Simulation summary

r2SCAN+D3(BJ) gives ZrMoSe4 (Cm, no. 8) an average volume per atom of 22 Å³/atom. PET-OMat-S (machine-learned potential) gives Nb2IrPtSi2 (Pmc2_1, no. 26) (superlattice period 1 + 1) an elastic-constant Debye temperature TD of 402.1 K. DFT (PBEsol) predicts that La2CoNi (P-6m2, no. 187) (superlattice period 4 + 4) (remark: doubtful) has a density of states within about 0.4 eV of the Fermi energy of 0.906 states/eV per atom. r2SCAN+SOC predicts that NbMoWAl (P4/mmm, no. 123) (superlattice period 2 + 2) has a formation energy from the elements of 0.0 eV/atom. MACE-MPA-0 (machine-learned potential) gives MoCr5AlGa (Pmm2, no. 25) (superlattice period 1 + 1) a bulk modulus B0 of 180 GPa. r2SCAN meta-GGA predicts that Ir2PtNi (I-4m2, no. 119) has a formation energy from the elements of 0.0 eV/atom. HSE06 hybrid DFT gives Cr2P (Fm-3m, no. 225) (remark: doubtful: it includes the strain energy of another functional's geometry) a formation energy from the elements of 0.0 eV/atom. SevenNet-0 (machine-learned potential) predicts that Cr3Mo3Ge2 (R-3, no. 148) (superlattice period 2 + 2) has a formation energy from the elements of -0.2 eV/atom. PET-OMat-S (machine-learned potential) gives TaVNi6 (Pmm2, no. 25) (superlattice period 1 + 1) an arithmetic mean of the Voigt and Reuss shear moduli of 87.59 GPa, a modulus of elasticity (Hill average) of 231.3 GPa, a highest Γ-point phonon frequency of the simulation cell of 269.4 1/cm, a Poisson's ratio from the Hill-averaged bulk and shear moduli of 0.321, a vL (polycrystal) of 5.667 km/s and a transverse elastic wave velocity in the polycrystal of 2.912 km/s. RPA@r2SCAN predicts that Pd2AgHg (P4/mmm, no. 123) has a formation energy from the elements of -0.2 eV/atom. DFT (PBEsol) gives LaSCl (P4/nmm, no. 129) a calculated VBM–CBM gap of 0.9 eV. r2SCAN meta-GGA predicts that AgIn3SbAsSe2 (Pmm2) (3 + 3 superlattice) has a formation energy from the elements of -0.4 eV/atom. r2SCAN meta-GGA gives CrB-type YGe (Cmcm) a formation energy from the elements of -1.0 eV/atom. LAK predicts that YSn (Cmcm, no. 63) has a density of states within about 0.4 eV of the Fermi energy of 0.488 states/eV per atom. HSE06 hybrid DFT predicts that ordered AgIn0.5Ga0.5O2 (P2/m, no. 10) (superlattice period 1 + 1) has an average volume per atom of 13 Å³/atom. r2SCAN meta-GGA gives Co2Cu3Pd3 (Pmmn, no. 59) (superlattice period 2 + 2) an average volume per atom of 13 Å³/atom. PET-OMat-S (machine-learned potential) predicts that TiMnV4Mo2 (Pmmm) (1 + 1 superlattice) has an average volume per atom of 14 Å³/atom. r2SCAN meta-GGA predicts that NbCu2 (Fd-3m) (remark: doubtful) has a formation energy from the elements of 0.1 eV/atom. rVV10 predicts that TaPtSe3Te (P3m1, no. 156) has a density of states within about 0.4 eV of the Fermi energy of 0.398 states/eV per atom. r2SCAN meta-GGA predicts that ordered CaRhSi0.5Ge0.5N (P2_1/m, no. 11) (superlattice period 2 + 2) has a mean Si NN distance of 1.682 Å and a mean Ge NN distance of 1.791 Å. DFT (PBEsol) predicts that Hf4MnFeIr2 (P4/mmm, no. 123) (superlattice period 1 + 1) has a net magnetization of 0.1 Bohr magnetons per atom. DFT (PBEsol) gives LaCl2I (P2_1/m, no. 11) a bulk modulus B0 of 31 GPa. TASK predicts that YbPtPb2 (P4/mmm, no. 123) has a density of states within about 0.4 eV of the Fermi energy of 0.402 states/eV per atom. PET-OMAD-S (machine-learned potential) gives InSnCu2 (P-3m1) (4 + 4 superlattice) a formation energy from the elements of 0.0 eV/atom. r2SCAN meta-GGA gives SrAsH (R3m, no. 160) a directional harmonic mean hole mass ⟨1/mh*⟩⁻¹ of 0.291 m0, an arithmetic mean of the Voigt and Reuss shear moduli of 23.11 GPa, a modulus of elasticity (Hill average) of 57.30 GPa, a C11 of 68.46 GPa, a C12 of 24.13 GPa and a C13 of 22.08 GPa. r2SCAN meta-GGA gives Hf2Zr2CN2 (P2, no. 3) (superlattice period 2 + 2) a formation energy from the elements of -1.5 eV/atom. r2SCAN meta-GGA gives ordered Sc0.5In0.25Al0.25N (Pm, no. 6) an onset of the high-absorption region (α ≥ 10/μm) of 3.756 eV, an optical reflectance for 589 nm light of 19.61 %, a refractive index n (λ = 589 nm) of 2.589, a k at 589 nm of 0.000, a refractive index n (λ = 193 nm) of 2.315 and a k at 193 nm of 1.799. DFT (PBEsol) predicts that Fe2PtPdSiGe (P4mm, no. 99) (superlattice period 1 + 1) has a density of 10.78 g/cm^3, an average nearest-neighbor distance of 2.379 Å, an a-axis lattice constant of 3.560 Å, a c-axis lattice parameter of 6.245 Å, a mean Si–neighbor distance (9 nearest neighbors) of 2.462 Å and a mean Ge–neighbor distance (9 nearest neighbors) of 2.506 Å. r2SCAN+D3(BJ) gives ZrTaNbMoS8 (Cm, no. 8) (superlattice period 1 + 1) a density of 5.024 g/cm^3, an average nearest-neighbor distance of 2.458 Å, an a-axis lattice constant of 25.09 Å, a unit-cell parameter b of 3.346 Å, a c-axis lattice parameter of 5.806 Å and a conventional unit cell angle β of 103.3 degrees. LAK predicts that SnPbBi2O4Cl2 (Amm2, no. 38) has a directional harmonic mean hole mass ⟨1/mh*⟩⁻¹ of 2.068 m0. OFR2 predicts that CoIr2Si2 (P-3m1, no. 164) has a density of states within about 0.4 eV of the Fermi energy of 0.285 states/eV per atom. MACE-MPA-0 (machine-learned potential) predicts that Gd2SbO2 (I4/mmm, no. 139) has a formation energy from the elements of -2.8 eV/atom.